Within r2SCAN+rVV10 with HSE06 band edges, F substituting for S (F(S)) in hexagonal gallium(II) sulfide [P-6m2] (2i site at (2/3, 1/3, 0.15)) is found to have a PL FWHM (300 K, electron capture, initial charge +1) of 0.36 eV.